First-principles data

transition-state theory on ωB97M-V//r²SCAN+rVV10 predicts that the etch step (*O)3Si(OH) + HF(g) + HF(g) → (*O)3SiF + HF(g) + H2O(g) (HF replacing OH, with a second HF as the proton's relay) on amorphous SiO2 surface with an OH density of 4.1 nm⁻² (initial Si site coordination: 4 O at 1.60/1.63/1.64/1.64 Å, A_cell = 1.45 nm²) (remark: r2SCAN+rVV10 missed its lab check on barriers; one patch of a glass that a learned potential made; one site of one small amorphous model; the products lie above the transition state; the surface is metastable, as it has a lower form) has a log10 of the rate constant (s⁻¹) from the adsorbed state at 25 °C of -1.2, a log10 of the rate constant (s⁻¹) from the adsorbed state at 250 °C of 4.1 and a log10 of the rate constant (s⁻¹) from the adsorbed state at 600 °C of 6.8.
transition-state theory on r²SCAN+rVV10 predicts that the reaction SiH2Cl* → SiHCl* + H* (decomposition of an adsorbed fragment; the group's H moves to a surface Si atom that is three or more bonds from its site, and its Si atom bonds to a surface Si atom that is two bonds from its site) at the two atoms of one dimer (Si-SiH2Cl and Si-Cl) on otherwise clean Si(001)-2×1, strained by +3.0% in its plane (2.51 nm² cell) (remark: this method missed its lab check on barriers; a bare dimer is flat rather than buckled in some state; a lower path may exist; on this stretched face a flat dimer may be lower) has a lg(k/s⁻¹) at 400 °C of 3.5, a lg(k/s⁻¹) at 600 °C of 5.7, a lg(k/s⁻¹) at 800 °C of 7.1 and a lg(k/s⁻¹) at 1000 °C of 8.1.
transition-state theory on r²SCAN+rVV10 gives the reaction GeH4(g) → GeH3* + H* (dissociative adsorption) at the two atoms of one dimer (bare Ge and bare Ge) on clean Si0.5Ge0.5(001)-(2×1) surface, pseudomorphically strained to Si (−2.0% strain) (in-plane supercell area 2.36 nm²) (remark: this method missed its lab check on barriers; one random arrangement of the alloy) a log10 of the rate constant in s⁻¹ from the adsorbed state at 800 °C of 9.3 and a log10 of the rate constant in s⁻¹ from the adsorbed state at 1000 °C of 9.7.
transition-state theory on rev-vdW-DF2//r²SCAN+rVV10 gives the reaction O-H* + AlMe2(OiPr) → O-AlMe(OiPr)* + CH4 (first ligand exchange) on hydroxylated monoclinic HfO2(001), with 7.6 bridging OH per nm² (A_cell = 1.06 nm²) (remark: r2SCAN+rVV10 missed its lab check on barriers) a log10 of the rate constant (s⁻¹) for reaction from the adsorbed state at 100 °C of 5.4, a log10 of the rate constant (s⁻¹) for reaction from the adsorbed state at 200 °C of 7.1, a log10 of the rate constant (s⁻¹) for reaction from the adsorbed state at 300 °C of 8.2 and a log10 of the rate constant (s⁻¹) for reaction from the adsorbed state at 400 °C of 9.0.